Computed values

r²SCAN run on Ba3AsClBr2 [P4/mmm] finished: m_e* = 0.41 mₑ
PBEsol+DMFT run on Cu4O3 [I4_1/amd], -1.6% biaxial strain in the (110) plane finished: maximum dynamically screened moment of a d shell in the paramagnetic state = 0.838 μB, max. d-shell μ_inst = 0.944 μB